r2SCAN, of the electrons alone, at long wavelengths predicts that RbTlI3Br (I4mm, #107) has an optical birefringence of 0.824.

hybrid DFT (HSE06) predicts that CaPoO3 (R3c) has a magnetic moment of 0.0 Bohr magnetons per atom.

a learned potential, at 300 K with vibrations, on a structure that the potential relaxed and DFT didn't predicts that LiNi2FeO4 (I4/mmm) has a finite-temperature volume V at 300 K (MLIP, vibrations included) of 8.96 Å³ per atom.

DFT (r2SCAN) gives Ga5Si9As6 (P-4m2, #115) a formation energy of -0.2 eV atom⁻¹.

r2SCAN+rVV10 gives K2Li2Th3P4 (P3m1, #156) a mass per unit volume of 5.00 g cm⁻³, an energy relative to competing phases of 53 meV atom⁻¹, a cohesive energy Ec of 4.62 eV atom⁻¹ and a density of states at the Fermi level of 0.52 per eV per atom.

Boltzmann equation in PET-MAD, on a structure that the potential relaxed and DFT didn't predicts that layered LiRhO2 (temperature: 300) has a wave-like tunneling fraction of κL at 300 K from the Boltzmann transport equation with a machine learning potential of 6 %, a four-phonon scattering rate normalized to the total rate for heat-carrying phonons at 300 K (BTE with MLP force constants) of 31 % and a mean free path above which phonons carry half of the heat at 300 K (Boltzmann transport, machine-learned potential) of 7.1 nm.

DFT (r2SCAN) gives CdGa2I2Br6 (P-3, #147) a formation energy of -0.9 eV atom⁻¹.

r2SCAN, for the best-conducting or the mean polarisation predicts that RhO2 (Pa-3) has an energy ħω_pl of the lowest plasma resonance (highest-conductivity or mean polarisation) of 10.31 eV.

DFT (r2SCAN) gives SrMg4Si (Cmcm, #63) an electrical resistivity of a square nanowire 8 nm wide at 300 K (r2SCAN) of 18.5 μΩ·cm.

r2SCAN+rVV10 predicts that Sc6CoTe2 (P-62m, #189) (remark: the magnetic order is undecided) has a magnetic moment of 0.2 Bohr magnetons per atom.

DFT (r2SCAN) predicts that SrSnS2 (Pm) has a conduction-band density of states effective mass of 0.39 m₀, a minimum directional electron effective mass of 0.16 m₀, an electron effective mass in the heaviest direction of 0.58 m₀, an energy of the next band above the CBM at the same k-point, relative to the CBM of 1.47 eV, a valence-band DOS effective mass of 0.35 m₀ and a minimum eigenvalue of the hole effective-mass tensor of 0.17 m₀.

DFT (PBEsol) predicts that the (010) face of WNiIr2 (Cmcm, #63) (ISPIN = 1) has an electron work function of 5.3 eV.

PBEsol with the coupling to phonons gives YbZr3Ag2 (P4/mmm, #123) a linear specific heat coefficient of 20.44 mJ/(mol K²).

DFT (r2SCAN) predicts that Cs2ClF3 (I4mm) has a formation energy of -2.1 eV atom⁻¹.

r2SCAN+rVV10 predicts that VSbO4 (C2/c) has a mass per unit volume of 5.12 g cm⁻³ and a cohesive energy Ec of 5.24 eV atom⁻¹. Measurements on VSbO4 (P42/mnm) find a density of 5980 kg/m³, or 5.98 g/cm³.

hybrid DFT (HSE06) gives NaMgSbO4 (Imma, #74) a calculated band gap of 4.0 eV.